We ran r2SCAN on an oxygen divacancy (V_O–V_O) in baddeleyite-type HfO2 (3-fold Hf-coordinated O site (mean distance 2.08 Å) and 3-fold Hf-coordinated O site (mean distance 2.08 Å), total magnetic moment 1 μB for q = +3 and 0 μB for q = +2) (remark: the pair isn't bound at some charges; the host also self-traps holes; such energies were too low in their lab check) and found that its vertical PL energy, valence band hole captured by the defect at q = +2 is 1.70 eV and its vertical photoionization energy for hole emission from charge state +3 is 3.51 eV.
We ran r2SCAN on the F-F pair (F_i–F_O) in ZnGaInO4 [P2/m] (cation-ordered cell, O site with 2 Ga + 2 Zn neighbours and average bond length 1.99 Å, M = 1 μB at charge +1, M = 0 μB at charge 0) (remark: one charge would lose its carrier to a band; such energies were too low in their lab check) and found that its vertical transition energy for radiative electron capture, initial charge state +1 is 1.54 eV and its vertical photoionization energy for hole emission from charge state +1 is 0.25 eV.
When a Ni-for-Al substitution in alpha-Al2O3 (net spin moment: 1 μB for charge 0, 2 μB for charge -1) is calculated with DD-r²SCAN (remark: a lower electronic state was found; such values missed their lab check), the vertical transition energy for radiative electron capture, initial charge state 0 is 6.08 eV, the vertical electron photoionization energy of the defect in charge state -1 is 8.85 eV, the vertical PL energy, valence band hole captured by the defect at q = -1 is 1.30 eV and the vertical photoionization energy for hole emission from charge state 0 is 4.07 eV.
We ran HISS on a C-for-O substitution in B1 MgO (net spin moment: 1 μB for charge +5, 0 μB for charge +4) (remark: it has rearranged away from the named sites; one charge is never the lowest (negative U); an unsure charge correction; such values missed their lab check) and found that its vertical transition energy for radiative electron capture, initial charge state +5 is 5.28 eV and its vertical photoionization energy for hole emission from charge state +5 is 2.53 eV.